Simulation summary

Compound, Space group, Case, Functional, Remark, Result
layer of N adatoms on Ru(10-10), -, 10.1 N atoms/nm², RPBE on rescaled rev-vdW-DF2 geometries, "the same calculation in rev-vdW-DF2 missed its lab check on pure metals; metastable, as a structure with two adatoms bonded lies lower", "mean adsorption energy per N atom, N taken from gaseous NH3 minus 3/2 H2, negative if exothermic 0.83 eV"
ordered Hf0.5Zr0.5O2, Pc, "substitutional nitrogen impurity at the oxygen site adjacent to a substitutional yttrium impurity at the zirconium site, polar orthorhombic phase, Hf and Zr in alternate (001) planes, charge +3, spin 1/2, on the O site with 1 Hf and 2 Zr at a mean 2.11 Å, about C1 symmetry, nucleus: N with 2 O at 1.33 to 1.35 Å, 2 Hf at 2.25 to 2.72 Å and 1 Y at 2.35 Å, part of the defect and with the most spin", HSE06 hybrid DFT, -, N_p↑ − N_p↓ in the atom's PAW sphere 0.397 electrons
intermediate in the aqueous oxidation of the Si-Si bond of SiH(OH)-SiH2 in the ring SiH(OH)(SiH2)3 (a cluster model of amorphous silicon) by H2O2, -, "3 further explicit waters, etchant at 1 mol/L, multistep oxidation; at this point: adduct", ωB97M-V/SMD//B3LYP-D4, -, Wiberg index of the scissile Si–Si bond to the leaving group 0.88; IAO-derived charge of the silicon center 0.86 e; IAO-derived partial atomic charge on the Si being displaced 0.12 e
Rh_i in amorphous CaMgSi2O6, -, "charge +1, Fermi level at mid-gap, mean over cells' lowest sites", DD-PBE0 on r2SCAN geometries, not checked against measurements; a learned potential made the glass, E_sol vs. isolated Rh atom -2.52 eV
alpha-quartz GeO2, P3121, "interstitial silver (Ag_i) diffusion, path: the lowest for long-range travel along one line, charge +1", r2SCAN meta-GGA, not checked against measurements, "diffusion energy barrier 0.15 eV; migration volume ΔV_m = ∂E_m/∂P 3.6 Å³; slope of migration energy vs. tensile biaxial strain in the (001) plane -23 meV/%; lowest (signed) strain coefficient of the migration energy among orientations, under uniaxial tension along [100] -57 meV/%; maximum strain derivative of the migration barrier over orientations, uniaxial stress along [100] (tensile strain positive) 17 meV/%"
SiO2 on Si0.75Ge0.25(110) strained to Si, -, "Si dangling bond (backed by three Si, a centre of the Pb family) near the interface, 0.7 Å into the Si0.75Ge0.25 from interface 2, total charge 0, reaction: Si-H + H′2 → Si-H′ + HH′", HSE06 hybrid DFT, one path at one site in one model; this method missed its lab check, energy barrier from the initial state to the transition state 2.43 eV; reverse activation energy 2.43 eV; reaction energy ΔE_r (E_FS − E_IS) 0.00 eV
gas-phase ligand exchange AlH(CH3)2 + CH3C(O)OH → AlH(CH3C(O)O)(CH3) + CH4, -, -, ωB97M-V//ωB97X-D3(BJ), -, Eckart tunnelling factor κ at 100 °C for the highest TS 1; Eckart tunnelling factor κ at 200 °C for the highest TS 1; Eckart tunnelling factor κ at 300 °C for the highest TS 1; Eckart tunnelling factor κ at 400 °C for the highest TS 1
O vacancy with added N near the interface of nitrided SiO2 on the polar faces of 4H-SiC, -, "0.9 Å into the amorphous SiO2 from interface 1, the Si face, (0001), of 4H-SiC against nitrided SiO2", HSE06 hybrid DFT, one site in one model, "net spin moment of the cell at charge 0 1 μB; minimum bond length at the N atom (N–Si bond), charge state 0 1.719 angstrom; IAO charge of the N atom, charge state 0 -0.77 e; maximum Hirshfeld spin moment on a single atom (N), charge state 0 0.72 μB"